First-principles data

CaMgIn (space group P4/nmm) by LDA => density of states within about 0.4 eV of the Fermi level 0.519 states/eV per atom
GdAgCu4 (space group F-43m), Mn substituting for Cu, 1 in 16 by PBEsol+SOC => density of states within about 0.4 eV of the Fermi level 0.520 states/eV per atom, net spin moment of the cell 31.8 μB, largest spin moment on one atom 6.773 μB, largest orbital moment on one atom, in size 0.040 μB
Al₃CuPt₄Sr₂ (space group P4̄m2) by r2SCAN+SOC => density of states within about 0.4 eV of the Fermi level 0.421 states/eV per atom
CuCo₃ (space group P6̄m2), Al_{Co} (site 2 of 4), doped with 16.7% aluminum by MS-B86bl => density of states within about 0.4 eV of the Fermi level 0.672 states/eV per atom, largest spin moment on one atom 1.866 μB
CaLa6Te8 (space group I4/mmm), neutral Ca-on-La antisite, 30-atom cell by mBEEF (remark: doubtful) => density of states within about 0.4 eV of the Fermi level 0.515 states/eV per atom
Ni₄Ru (space group I4/m) by optB88-vdW => density of states within about 0.4 eV of the Fermi level 1.611 states/eV per atom
Pd9Al2Bi (space group P4/mmm) by PBEsol => density of states within about 0.4 eV of the Fermi level 0.566 states/eV per atom
NbTa (space group Fd3̄m), Ti_{Nb}, 1 of 16 replaced by HSE06 => density of states within about 0.4 eV of the Fermi level 1.161 states/eV per atom
Re₃P₄ (space group P1̄) by HSE06 => density of states within about 0.4 eV of the Fermi level 0.291 states/eV per atom
SnTa₃ (space group Pm3̄n), Cd_{Sn}, doped with 25% cadmium by optB88-vdW => density of states within about 0.4 eV of the Fermi level 1.134 states/eV per atom
GeSi₃C₃Sn (space group Pm), Bi_{Sn}, 1 of 4 replaced by optPBE-vdW => density of states within about 0.4 eV of the Fermi level 0.082 states/eV per atom
RuLa₂Si (space group R3m), V_{Ru}⁰, 28-site supercell by HSE06 (remark: doubtful: the average over energy may be far from the value at the Fermi level itself, and can even change the other way) => density of states within about 0.4 eV of the Fermi level 0.784 states/eV per atom
Ti₂C (space group I4₁/amd), Fe_{Ti}, 1 of 16 replaced by r²SCAN => density of states within about 0.4 eV of the Fermi level 0.561 states/eV per atom, spin polarisation near the Fermi level 7.00 %, net spin moment of the cell 3.225 μB, largest spin moment on one atom 2.460 μB
Ir₂Ta₂La (space group I4/mmm), Mn_{Ir}, 1 of 10 replaced by PBEsol => density of states within about 0.4 eV of the Fermi level 0.621 states/eV per atom
Sc2SbSe (space group Pnma) by r2SCAN-L => density of states within about 0.4 eV of the Fermi level 0.536 states/eV per atom
Al₄NiRu₃ (space group I4/mmm), Mn_{Ni}, 1 of 4 replaced by r²SCAN => density of states within about 0.4 eV of the Fermi level 0.415 states/eV per atom, spin polarisation near the Fermi level -7.81 %, net spin moment of the cell 3.69 μB, largest spin moment on one atom 3.377 μB
filled beta-Mn-type Ni₂Mo₃N, V_{Ni}⁰, 24-site supercell by r2SCAN+rVV10 (remark: doubtful: the average over energy may be far from the value at the Fermi level itself, and can even change the other way) => density of states within about 0.4 eV of the Fermi level 0.637 states/eV per atom
Ba2Pt3PdGa4 (space group C222), neutral Pd-on-Ga antisite (site 1 of 3), 30-atom cell by r2SCAN+SOC => density of states within about 0.4 eV of the Fermi level 0.481 states/eV per atom
MgNb2Ir2 (space group P4/mbm) by r2SCAN+SOC => density of states within about 0.4 eV of the Fermi level 0.589 states/eV per atom
Au₃Ir₂Hf₃ (space group P6̄2m) by HSE06 (remark: doubtful) => density of states within about 0.4 eV of the Fermi level 0.362 states/eV per atom
SnPd₅Se (space group P4/mmm), V_{Se}⁰, 28-site supercell by PBEsol => density of states within about 0.4 eV of the Fermi level 0.446 states/eV per atom
Th7Te12 (space group P-6), neutral N interstitial, 38-atom cell by r²SCAN => density of states within about 0.4 eV of the Fermi level 0.274 states/eV per atom
AlCu₂Ni (space group P4/mmm), Hg_{Al}, 1 of 8 replaced by PBEsol => density of states within about 0.4 eV of the Fermi level 0.411 states/eV per atom
Zn₄PdSc (space group F4̄3m), V_{Zn}⁰, 24-site supercell by SG4 (remark: doubtful) => density of states within about 0.4 eV of the Fermi level 0.591 states/eV per atom